Computed values

a Zn vacancy near the interface of amorphous HfO2 on amorphous InGaZn4O7 (2.2 Å into the amorphous InGaZn4O7 from interface 1) was studied in TASK (remark: one site in one model; shallow levels aren't counted; the defect moves or rebonds away from this site; includes a wider rearrangement of the stack), where its stable charge with the Fermi level at the VBM of amorphous InGaZn4O7 equals 1 e and its stable charge with the Fermi level at the CBM of amorphous InGaZn4O7 equals -2 e.